{"formula": "t-HfO2 (space group P42/nmc) with 6.25% Sn on cation sites and 1.56% uncompensated V_O per O site", "case": "stress-free, Hf30Sn2O63 SQS supercell, one configuration", "xc": "DFT-r2SCAN", "remark": "the same calculation in r2SCAN+rVV10 missed its lab check; the tetragonal cell is distorted, and is tetragonal only on average", "energy referenced to the polar Pca21 structure [meV per formula unit]": 49.5}
{"formula": "3C-SiC", "sg": "F-43m", "case": "Mg on Si's site, in its lowest form at each charge", "xc": "DFT-r2SCAN", "remark": "not checked against measurements", "relaxation volume of the defect with charge -2, electron chemical potential at the VBM [Å³]": 8.0, "Ω_rel for q = -2 with EF at the conduction-band minimum [Å³]": 8.9, "strain derivative of the defect formation energy, dE_f/dε, for biaxial tension in the (001) plane, q = -2, EF at the VBM [meV/%]": -154, "slope of defect formation energy vs. tensile strain, uniaxial stress along [110], charge -2, Fermi level at the valence band edge [meV/%]": -82}
{"formula": "Q³ α-cristobalite SiO2(101) surface (4.9 SiOH nm⁻²)", "case": "band of the O-H stretch of weakly hydrogen-bonded OH bonded to Si (one mode per cell) at the reacting site before the step O-H* + Si(nPr)Cl3 → O-Si(nPr)Cl2* + HCl, lateral cell size 1.6 nm²", "xc": "DFT-PBEsol", "remark": "not checked against measurements", "IR intensity per cell from the dynamic dipole normal to the surface [km/mol]": 15}
{"formula": "the reaction Mo((CH3)3CN)(N(CH3)2)* → Mo(N(CH3)2)* + (CH3)3CN* on Si-terminated Mo5Si3(110)", "xc": "optB88-vdW//rev-vdW-DF2", "remark": "the same calculation in rev-vdW-DF2 missed its lab check; a ligand is bound by another atom than usual; no saddle was found on the path", "energy of the highest point on the proposed path relative to the adsorbed reactant [eV]": 0.33}
{"formula": "O atom elimination from Ru(O)H upon gas-phase electron capture to leave the RuH⁻ anion", "xc": "r2SCAN-D4//ωB97X-D3(BJ)", "remark": "not checked against measurements", "thermochemical threshold at 0 K [eV]": 4.64}
{"formula": "a free-standing (110) film of 8 cation layers cut from monoclinic (P21/c) ZrO2", "case": "with 3 HCl taken up on each face per 39 Å² cell", "xc": "r2SCAN+rVV10", "remark": "not checked against measurements", "interlayer relaxation between cation layers 1 and 2 relative to the bulk (numbered from the surface, averaged over both faces) [%]": 6.9, "interlayer relaxation between cation layers 2 and 3 relative to the bulk (numbered from the surface, averaged over both faces) [%]": -3.4, "interlayer relaxation between cation layers 3 and 4 relative to the bulk (numbered from the surface, averaged over both faces) [%]": 3.5, "interlayer relaxation between cation layers 4 and 5 relative to the bulk (numbered from the surface, averaged over both faces) [%]": -1.7}
{"formula": "H interstitial in amorphous InGaZnO4 (cooling rate 3 K/ps)", "case": "H in a hydroxyl, charge state q = -1, hydroxyl O attached to Ga at 1.91 Å and to In at 2.31 Å, next O 2.33 Å from this H", "xc": "DFT-r2SCAN", "remark": "a learned potential made the glass; this method's wavenumbers just missed their lab check", "O-H stretching frequency in the harmonic approximation [1/cm]": 3720, "bond length d(O-H) [angstrom]": 0.967, "Bader atomic charge of H [e]": 0.56}
{"formula": "amorphous phase of In-Ga-Zn-O with 4:2:3 cation stoichiometry", "case": "In atom (bonded to 5 O at 2.06 to 2.41 Å), pristine, quenched model 6", "xc": "LAK on r2SCAN geometries", "remark": "such values missed their lab check, which had only other elements; a learned potential made the glass", "¹¹⁵In quadrupolar coupling constant C_Q [MHz]": 156}
{"formula": "tBuNH2 adsorbed on bare Mo(110)", "case": "undissociated, 0.89 molecules/nm²", "xc": "rev-vdW-DF2", "shortest N-Mo bond length between adsorbate and surface [angstrom]": 2.33}
{"formula": "amorphous phase of In-Ga-Zn-O with 5:1:6 cation stoichiometry", "case": "Ga atom (bonded to 4 O; 3.99 Å from the defect) at an O vacancy (charge 0; the missing O was bonded to 2 In and 1 Ga; nearest metals Ga at 1.5 Å, In at 1.8 Å, Zn at 3.2 Å, In at 3.3 Å and Zn at 3.4 Å)", "xc": "DFT-r2SCAN", "remark": "such values missed their lab check; a learned potential made the glass; includes a lasting rearrangement of the glass; the sign means little, as η is near 1", "⁷¹Ga QCC (C_Q) [MHz]": -12.4, "ηQ": 0.98}
{"formula": "gaseous tetrakis(dimethylamido)titanium (Ti(NMe2)4)", "case": "N atom (bonded to 2 C and Ti; one of 4 alike), isolated molecule", "xc": "RPBE ΔSCF on r2SCAN+rVV10 geometries", "binding energy Eb of the nitrogen 1s level with respect to the vacuum level on a scale anchored to one measured peak [eV]": 402.77, "N 1s BE shift from N with 3 bonded H neighbors in NH3 vapor [eV]": -2.75}
{"formula": "amorphous indium-zinc oxide (1:3 In:Zn)", "case": "O atom (bonded to 2 In and 2 Zn; 2.10 Å from the defect) at interstitial H (charge +1; as a hydroxyl; nearest metals Zn at 2.2 Å, Zn at 2.3 Å, In at 2.7 Å, In at 2.8 Å and Zn at 2.9 Å)", "xc": "DFT-r2SCAN", "remark": "such values missed their lab check; a learned potential made the glass", "¹⁷O QCC (C_Q) [MHz]": 3.20, "ηQ": 0.13}
{"formula": "a-HfO2 (6.7 OH/nm²)", "case": "reaction O-H* + HfCl4 → O-HfCl3* + HCl at a full inhibitor layer of 2,2,6,6-tetramethyl-3,5-heptanedione (enol) (bound by Hthd + OH* → C11H19O2* + H2O; 1.7 per nm²), surface cell area 1.19 nm², p = 10 Pa", "xc": "transition-state theory on r2SCAN+rVV10", "remark": "not checked against measurements; a surface atom is drawn up, over an unknown barrier; an unconfirmed saddle; one patch of a glass that a learned potential made; with estimated vibrations", "log10 of the frequency factor for reaction of the adsorbed molecule in s⁻¹ at 250 °C": 11.4, "log10 of the rate constant from the adsorbed state in s⁻¹ at 250 °C": 2.4}
{"formula": "reaction CHI(g) → CH(g) + I(g)", "xc": "r2SCAN-D4//ωB97X-D3(BJ)", "remark": "not checked against measurements; a ground state's spin is unsure", "D_0 [eV]": 2.84}
{"formula": "N(CH3)2 transfer from adsorbed Al(N(CH3)2) to the W(110) surface leaving a bare Al adatom", "xc": "r2SCAN+rVV10//rev-vdW-DF2", "remark": "the same calculation in rev-vdW-DF2 missed its lab check", "ETS − EIS, with the adsorbed reactant as initial state [eV]": 0.62}
{"formula": "gas-phase reaction La(OEt)3 + H2O → La(OH)(OEt)2 + EtOH", "xc": "transition-state theory on CCSD(T)//PBE0-D3(BJ)", "remark": "not checked against measurements; the saddle lies below the separated products; the reactants first form a complex; the barrier from the reactants' complex may be much higher", "log10 of the rate per molecule in s⁻¹ at a co-reactant partial pressure of 100 Pa and 400 °C": 6.9}